Simulation summary

1. zinc-blende InP in F-43m, O on P's site next to S on P's site, charge +1, spin 1/2, about Cs symmetry, nucleus: S with 4 In at 2.63 to 2.72 Å, part of the defect, 2.72 Å from the atom with the most spin: HSE06 hybrid DFT (remark: this charge is never the stable one; the isotropic part lacks core polarization) principal ³³S hyperfine value (smallest in size) 16.5 MHz, principal ³³S hyperfine value (middle in size) 16.7 MHz, principal ³³S hyperfine value (largest in size) 22.5 MHz